Simulation summary

MgAuF5 (P-1) | r2SCAN meta-GGA | gap slope with pressure 27.6 meV/GPa | computed gap slope with log volume -0.89 eV | computed least direct gap slope with log volume -0.53 eV | hydrostatic bulk modulus 32.4 GPa
Ti5Ta5P6 (Amm2) | r2SCAN meta-GGA | interband ε2 (0.5 eV) 84 | interband ε2 (0.75 eV) 58 | interband ε2 (1 eV) 49 | interband ε2 (1.25 eV) 40 | interband ε2 (1.5 eV) 31 | interband ε2 (2 eV) 26